gamma-GaSe (R3m), Mg substituting for Se (site 1 of 2), 1 in 14 | r²SCAN+D3(BJ) | lattice parameter a 3.752 Å | c-axis lattice parameter 23.41 Å | mean distance between the dopant and its 3 nearest neighbours 2.865 Å | relative change in volume per atom -3.032 %
(100)-oriented Au4Ag3Sn2 surface (C2/m), 8.7 Å film | HSE06 | calculated bandgap energy 0.0 eV
Ca2FeO3Br (P4/nmm) | r²SCAN+D3(BJ) (remark: not the ground state) | lattice parameter a 3.825 Å | c-axis lattice parameter 14.68 Å | density ρ 4.080 g/cm^3 | mean nearest-neighbor separation 2.187 Å | average interlayer spacing 14.68 Å [experimental value: a = 3.844, c = 14.178 Å]
rhenium triiodide (P2_1/m), molybdenum-on-rhenium substitution (Mo_Re) (7-fold site), 1 in 6 | HSE06 | calculated E_LUMO − E_HOMO 0.794 eV | total magnetization of the cell 1 μB | maximum site-projected spin moment 0.710 μB
Pt5Ni (Cmmm), (010) surface, 5.8 Å film | HSE06 (remark: doubtful: it includes the strain energy of another functional's geometry) | surface energy σ 1.7 J/m²
In3GaTe2S2 (Pm) | rev-vdW-DF2 | calculated bandgap energy 0.2 eV
(001)-oriented TaPt2 surface (Pnma), 17.0 Å film | r²SCAN+D3(BJ) | electronic density of states near the Fermi level (within about 0.2 eV) 0.478 states/eV per atom
beryllium oxide (P4_2/mnm), silicon-on-beryllium substitution (Si_Be), 1 in 16 | TPSS | calculated max. energy gap near E_F 3.326 eV | calculated E_LUMO − E_HOMO 3.326 eV [experimental value: undoped BeO (P63mc): band gap = 10.6 eV]
La5Ir2O12 (C2/m), Mn substituting for Ir, 1 in 4 | r²SCAN+rVV10 | electronic density of states near the Fermi level (within about 0.4 eV) 0.165 states/eV per atom | spin polarisation in the vicinity of the Fermi level 14.00 % | total magnetization of the cell 1.996 μB | maximum site-projected spin moment 2.666 μB
(110)-oriented Ni4CuAl3 surface (P4/mmm), 8.1 Å film | LDA (remark: doubtful: it includes the strain energy of another functional's geometry) | surface energy σ 2.0 J/m²
Hf3RuZn2, film with its surfaces parallel to the (110) planes, about 9 Å thick, with Mn for the outermost Ru | PBEsol | E_vac − E_F 4.3 eV
TaNbZn6 (P4/mmm) | PBEsol | volume per atom 15 Å^3/atom
Ca3NTe (Pm-3m), neutral tellurium vacancy (V_Te), 40-atom cell | r²SCAN-L | electronic density of states near the Fermi level (within about 0.4 eV) 0.407 states/eV per atom
Pd6Ge2As (P-62m) | HSE06 | calculated bandgap energy 0.0 eV
TiWCr2N2 (P4mm) | r²SCAN+rVV10 | electronic density of states near the Fermi level (within about 0.4 eV) 0.395 states/eV per atom
Zr9Mo4O3 (P63/mmc) | CHGNet 0.3.0 (machine-learned potential) | bulk modulus K 108 GPa